Q: What does PBE give for ScNbO4 (P-4m2) (at 10 GPa)?
A: The mean atomic volume is 10.2 Å³/atom.

Task: estimate the r²SCAN+SOC result for HfTi2NbSi4 (Pmmm) (+2.4% biaxial strain in the (001) plane).
Answer: average DOS within approximately ±0.2 eV of the Fermi level 0.543 states/eV per atom

Task: estimate the PBE result for TmMn4C4 (No. 137).
Answer: cell length a 4.865 Å and unit-cell parameter c 6.979 Å

Task: estimate the WC result for Mn2Fe2PtNi3 (No. 38) (uniaxially strained by -0.5% along [100]).
Answer: total magnetic moment per atom 1.76 μB/atom